According to GFN1-xTB (tight binding), Bi₃Se₄ in #166 (uniaxial [11-20] strain of +0.8%) has a ΔE vs. the undeformed cell of -0.822 meV atom⁻¹ and an applied uniaxial stress (σ > 0 for tension) of -0.876 GPa.
According to PET-OMAD-S (machine-learned potential), MoW₂Si₆ in #69 (uniaxial [010] strain of +1.6%) has a ΔE vs. the undeformed cell of 4.795 meV atom⁻¹ and an applied uniaxial stress (σ > 0 for tension) of 7.052 GPa.
At the GFN1-xTB (tight binding) level, α-Si3N4 in P31c (+1% biaxial strain in the (11-20) plane, other dimensions held) shows a ΔE vs. the undeformed cell of 3.203 meV atom⁻¹ and a direction-averaged in-plane stress σ_ip (positive for tension) of 4.349 GPa.
According to optB88-vdW, MoW₂S₃Se₃ in #8 ((001) plane strained biaxially by +1.5%, remaining dimensions unchanged) has a ΔE vs. the undeformed cell of 6.814 meV atom⁻¹ and a direction-averaged in-plane stress σ_ip (positive for tension) of 3.535 GPa.
According to rigid-ion Morse (force field), Zn₃MgO₄ in #156 ((0001) plane strained biaxially by +3%, remaining dimensions unchanged) has a ΔE vs. the undeformed cell of 20.15 meV atom⁻¹ and a direction-averaged in-plane stress σ_ip (positive for tension) of 8.520 GPa.
At the LDA level, NaSbTe2 in R-3m (+2.4% uniaxial strain along [0001]) shows a ΔE vs. the undeformed cell of 1.614 meV atom⁻¹ and an applied uniaxial stress (σ > 0 for tension) of 0.778 GPa.
According to PET-MAD-S 1.6 (machine-learned potential), Ta₂O₅ in #25 ((001) biaxial strain, ε = -1%) has a ΔE vs. the undeformed cell of 2.836 meV atom⁻¹ and a direction-averaged in-plane stress σ_ip (positive for tension) of -3.708 GPa.
According to r2SCAN+D3(BJ)-ATM, WSiGe in #153 (uniaxial [0001] strain of -0.75%) has a ΔE vs. the undeformed cell of 0.830 meV atom⁻¹ and an applied uniaxial stress (σ > 0 for tension) of -2.533 GPa.
At the Stillinger-Weber (force field) level, Cd₂STe in #156 ((0001) plane strained biaxially by +4.5%, remaining dimensions unchanged) shows a ΔE vs. the undeformed cell of 40.84 meV atom⁻¹ and a direction-averaged in-plane stress σ_ip (positive for tension) of 4.688 GPa.
At the PBEsol level, SnCSi₂O₈ in #5 ((001) biaxial strain, ε = -0.75%) (remark: doubtful: it includes the strain energy of another functional's geometry) shows a ΔE vs. the undeformed cell of -3.268 meV atom⁻¹.
At the PBE level, CuRb₅Se₃ in #189 ((11-20) biaxial strain, ε = +2%) shows a ΔE vs. the undeformed cell of 1.679 meV atom⁻¹ and a direction-averaged in-plane stress σ_ip (positive for tension) of 0.318 GPa.
At the PET-OMat-S (machine-learned potential) level, CuLaBaBO₅ in #100 (shear strain of +4.5% between the [001] and [100] directions) shows a ΔE vs. the undeformed cell of 3.308 meV atom⁻¹ and a shearing stress of 1.755 GPa.